Simulation summary

Calculations on tetragonal Mg3Sn5 (P4/mmm) with r²SCAN yield a unscreened plasma energy of free electrons of 8.11 eV, a least unscreened plasma energy over polarisations of 5.68 eV, a lowest plasmon of 13.06 eV, a plasmonic quality −ε1/ε2 at 633 nm of 1.5, a sunlight absorbed by an opaque piece of 15 % and a daylight through a 10 nm film of 15 %.

Calculations on Nb2MoGa2 (P4/mbm) with r²SCAN yield a unscreened plasma energy of free electrons of 2.46 eV, a least unscreened plasma energy over polarisations of 2.18 eV, a lowest plasmon of 19.53 eV, a sunlight absorbed by an opaque piece of 44 %, a daylight through a 10 nm film of 20 % and a width of hyperbolic range of 0.00 eV.

Calculations on V2MnFe (P4/mmm) with r²SCAN yield a unscreened plasma energy of free electrons of 4.91 eV, a least unscreened plasma energy over polarisations of 4.83 eV, a lowest plasmon of 15.60 eV, a sunlight absorbed by an opaque piece of 44 %, a daylight through a 10 nm film of 24 % and a width of hyperbolic range of 0.00 eV.

With r²SCAN, we obtain for monoclinic Ti4NbMn (C2/m) a unscreened plasma energy of free electrons of 3.08 eV, a least unscreened plasma energy over polarisations of 2.80 eV, a lowest plasmon of 9.77 eV, a sunlight absorbed by an opaque piece of 39 %, a daylight through a 10 nm film of 16 % and a width of hyperbolic range of 0.00 eV.

With r²SCAN, we obtain for cubic Laves phase PuNi2 a unscreened plasma energy of free electrons of 1.63 eV, a lowest plasmon of 13.76 eV, a plasmonic quality −ε1/ε2 at 633 nm of 0.19, a sunlight absorbed by an opaque piece of 37 %, a daylight through a 10 nm film of 19 % and a mean interband ε2 from 800 to 2500 nm of 62.

Calculations on hexagonal SrCu6Sb4 (P-6) with r²SCAN yield a unscreened plasma energy of free electrons of 3.83 eV, a least unscreened plasma energy over polarisations of 3.70 eV, a lowest plasmon of 14.47 eV, a plasmonic quality −ε1/ε2 at 633 nm of 0.14, a sunlight absorbed by an opaque piece of 37 % and a daylight through a 10 nm film of 25 %.

With r²SCAN, we obtain for cubic MoCr4Pt (F-43m) a unscreened plasma energy of free electrons of 3.60 eV, a lowest plasmon of 12.43 eV, a sunlight absorbed by an opaque piece of 35 %, a daylight through a 10 nm film of 10 % and a mean interband ε2 from 800 to 2500 nm of 61.

With r²SCAN, we obtain for orthorhombic Ba3MgIn (Cmcm) a unscreened plasma energy of free electrons of 2.31 eV, a least unscreened plasma energy over polarisations of 1.22 eV, a lowest plasmon of 8.37 eV, a plasmonic quality −ε1/ε2 at 633 nm of 0.24, a sunlight absorbed by an opaque piece of 42 % and a daylight through a 10 nm film of 35 %.

Calculations on orthorhombic Rh6Zn5Al (Cmmm) with r²SCAN yield a unscreened plasma energy of free electrons of 6.55 eV, a least unscreened plasma energy over polarisations of 6.41 eV, a lowest plasmon of 16.20 eV, a plasmonic quality −ε1/ε2 at 633 nm of 0.04, a sunlight absorbed by an opaque piece of 37 % and a daylight through a 10 nm film of 32 %.

Calculations on ScRu2GaC (Cmcm) with r²SCAN yield a unscreened plasma energy of free electrons of 3.55 eV, a least unscreened plasma energy over polarisations of 3.35 eV, a lowest plasmon of 19.66 eV, a sunlight absorbed by an opaque piece of 45 %, a daylight through a 10 nm film of 20 % and a width of hyperbolic range of 0.00 eV.

With r²SCAN, we obtain for orthorhombic Hf3NiPd2GaAl2 (Amm2) a unscreened plasma energy of free electrons of 3.06 eV, a least unscreened plasma energy over polarisations of 0.98 eV, a lowest plasmon of 16.63 eV, a sunlight absorbed by an opaque piece of 44 %, a daylight through a 10 nm film of 19 % and a width of hyperbolic range of 0.38 eV.

Calculations on hexagonal YIrAs (P-62m) with r²SCAN yield a unscreened plasma energy of free electrons of 2.59 eV, a least unscreened plasma energy over polarisations of 1.53 eV, a lowest plasmon of 18.45 eV, a sunlight absorbed by an opaque piece of 51 %, a daylight through a 10 nm film of 30 % and a width of hyperbolic range of 0.00 eV.

Calculations on tetragonal ordered BaPt2In0.5Ga1.5 (P-4m2) with r²SCAN yield a unscreened plasma energy of free electrons of 4.62 eV, a least unscreened plasma energy over polarisations of 3.03 eV, a lowest plasmon of 11.82 eV, a plasmonic quality −ε1/ε2 at 633 nm of 0.65, a sunlight absorbed by an opaque piece of 36 % and a daylight through a 10 nm film of 36 %.

With r²SCAN, we obtain for orthorhombic YMg3Cu (Cmmm) a unscreened plasma energy of free electrons of 3.87 eV, a least unscreened plasma energy over polarisations of 2.90 eV, a lowest plasmon of 11.50 eV, a plasmonic quality −ε1/ε2 at 633 nm of 0.89, a sunlight absorbed by an opaque piece of 31 % and a daylight through a 10 nm film of 31 %.

With r²SCAN, we obtain for AlB2-type YbSi2 a unscreened plasma energy of free electrons of 3.96 eV, a least unscreened plasma energy over polarisations of 3.27 eV, a lowest plasmon of 16.28 eV, a plasmonic quality −ε1/ε2 at 633 nm of 0.62, a sunlight absorbed by an opaque piece of 34 % and a daylight through a 10 nm film of 22 %.

Calculations on orthorhombic Ca3Zn9Ge2 (Immm) with r²SCAN yield a unscreened plasma energy of free electrons of 4.63 eV, a least unscreened plasma energy over polarisations of 3.92 eV, a lowest plasmon of 13.01 eV, a plasmonic quality −ε1/ε2 at 633 nm of 0.48, a sunlight absorbed by an opaque piece of 31 % and a daylight through a 10 nm film of 21 %.